Simulation summary

Compound	Symmetry	Case	Method	Remark	Result
Sc6Se2S	P21/c	-	r²SCAN+rVV10	-	formation energy per atom -1.3 eV/atom
MnF2	Fm-3m	-	DFT (r2SCAN)	-	net magnetic moment μ 0.0 μ_B/atom
tetragonal CoNiGa2	#123	NM calculation	DFT (r2SCAN)	-	atomic volume 12 Å^3/atom
tetragonal RbLiS	#129	-	r²SCAN+rVV10	-	net magnetic moment μ 0.0 μ_B/atom
Ga4SnSb2Se	I-42m	-	hybrid DFT (HSE06)	-	formation energy per atom -0.3 eV/atom
tetragonal Nb5Ni4P4(5 2 1) surface	#87	NM calculation	DFT (r2SCAN)	-	WF 4.2 eV
monoclinic La4WSi5O18	#6	-	DFT (r2SCAN)	-	atomic volume 14 Å^3/atom
tetragonal HfTiN2(1 1 0) surface	#123	-	BEEF-vdW, on RPBE's structures	-	E_ads(H) from BEEF-vdW -0.26 eV
La3MgO	Pm-3m	-	DFT (r2SCAN)	-	atomic volume 27 Å^3/atom
orthorhombic TaNb2Re	#71	-	DFT (r2SCAN)	-	density 13.50 g/cm^3; energy relative to competing phases -1 meV atom⁻¹; atomization energy per atom 7.30 eV/atom; DOS at the Fermi level 0.59 per eV per atom
orthorhombic La2Zn5Sn	#63	-	DFT (r2SCAN)	-	B0 71 GPa
trigonal Bi2Sn2Te5	#164	-	vdW-DF-cx	-	density 7.27 g/cm^3; energy relative to competing phases 0 meV atom⁻¹
tetragonal Fe3CoAl4	#123	double counting: fixed, kelvin: 600	r²SCAN+DMFT at 600 K with a fixed double counting, paramagnetic	-	theoretical paramagnetic-phase band gap from dynamical mean-field theory 0.0 eV
tetragonal AgHg2GaS4(0 0 1) surface	#121	-	HSE06, as a correction to r²SCAN+rVV10	-	ionization energy (HSE06) 5.95 eV; electron affinity χ of the lowest-energy surface calculated with HSE06 4.73 eV
monoclinic Pd5Se2	#15	-	r²SCAN+rVV10	with most of the surface rearranged	elongation of the Wulff polyhedron 1.04; equilibrium morphology flatness 1.07; area fraction of the dominant facet family in the Wulff shape 20 %; weighted surface energy of the Wulff shape 0.994 J/m^2; formation energy at a particle size of 5 nm -0.084 eV/atom; equilibrium morphology sphericity 0.96
monoclinic AlHF2	#15	-	r²SCAN+rVV10	-	density 2.76 g/cm^3; energy relative to competing phases 34 meV atom⁻¹; atomization energy per atom 4.56 eV/atom
tetragonal Sc2SiS	#141	neutral sulfur vacancy (VS)	hybrid DFT (HSE06)	-	change in net magnetic moment per vacancy 1.01 μB
monoclinic Pb3(BO3)2(0 0 1) surface	#12	-	r²SCAN+rVV10	-	electron affinity (semilocal DFT) 2.30 eV; depth of the valence band maximum below the vacuum level in semilocal DFT 5.32 eV
YBi3O6	R-3	-	r²SCAN+rVV10	-	shear elastic modulus 33 GPa; Young's modulus 83 GPa
tetragonal ZrPd2(0 0 1) surface	#139	-	DFT (r2SCAN)	-	specific surface energy 1.7 J/m^2
orthorhombic silicon nitride imide	#36	-	r²SCAN+rVV10	-	atomic volume 10 Å^3/atom
tetragonal Ag8MgZn15B8O32	#82	-	r²SCANh	-	atomic volume 10 Å^3/atom
cubic antiperovskite Ca3BiN	-	-	DFT (r2SCAN)	-	net magnetic moment μ 0.0 μ_B/atom
monoclinic Ag2HgSiTe3S(0 1 0) surface	#8	-	r²SCAN+rVV10	-	specific surface energy 0.4 J/m^2
Sr2Ag2ZrS5	C2/m	-	hybrid DFT (HSE06)	-	theoretical band gap 1.2 eV
tetragonal TaPt6Zn	#123	-	DFT (PBEsol)	-	formation energy per atom -0.6 eV/atom
monoclinic BaZn(SeO3)2	#14	-	DFT (r2SCAN)	-	atomic volume 18 Å^3/atom
K2Si4O9	P63/m	-	hybrid DFT (HSE06)	-	net magnetic moment μ 0.0 μ_B/atom
monoclinic Zn3Te2S	#9	-	r²SCAN+rVV10	-	shear elastic modulus 28 GPa; Young's modulus 73 GPa
rhombohedral HgCdSeS	#160	-	HSE06+D3	-	theoretical Eg^dir 0.74 eV; theoretical energy gap including spin-orbit interaction 0.63 eV; density 6.70 g/cm^3; energy relative to competing phases 23 meV atom⁻¹
Ti5Zn2Al	P4/mmm	-	DFT (r2SCAN)	-	formation energy per atom -0.3 eV/atom
1T-platinum disulfide	-	-	optB88-vdW	-	net magnetic moment μ 0.0 μ_B/atom